Task: estimate the SevenNet-0 (machine-learned potential) result for ordered PdNiSi0.5Ge1.5 (space group Pm, no. 6).
Answer: B_0 145 GPa

Q: What does SevenNet-0 (machine-learned potential) give for AgCuPdSn (space group Pm)?
A: The B_0 is 105 GPa.

Q: What does PBE give for ZrNbF6 (space group Fm-3m)?
A: The B_0 is 93 GPa.

Q: What does EAM (force field) give for nickel (space group Fm-3m, no. 225)?
A: The B_0 is 180 GPa.
Experiment gives Ni (Fm-3m) a bulk modulus of 180 GPa (fcc, approximate value).

Task: estimate the PBE result for Ag2ClF (space group P4/mmm, no. 123).
Answer: B_0 47 GPa

Task: estimate the PBE result for NbCo2Al (space group P4/mmm).
Answer: B_0 194 GPa

Q: What does MACE-MPA-0 (machine-learned potential) give for Co5PdGeSi5 (space group Pmm2, no. 25)?
A: The B_0 is 153 GPa.

Q: What does PET-OMat-S (machine-learned potential) give for lead sulphide (space group Fm-3m, no. 225) (on the lattice of PbSe)?
A: The B_0 is 29 GPa.
Experiment gives unstrained PbS (galena, Fm-3m) a bulk modulus of 58.6 GPa (single crystal, 298 K, adiabatic).

Task: estimate the PET-MAD-S 1.6 (machine-learned potential) result for K4AsF (space group R-3m, no. 166).
Answer: B_0 19 GPa

Task: estimate the LDA result for In2O2ClBr (space group Pmm2).
Answer: B_0 39 GPa

Task: estimate the PET-OMat-S (machine-learned potential) result for GaAlPSb (space group Pmm2).
Answer: B_0 59 GPa

Task: estimate the rev-vdW-DF2 result for wurtzite indium(III) nitride.
Answer: B_0 127 GPa
As measured, it has a bulk modulus of 125 GPa (wurtzite, X-ray diffraction).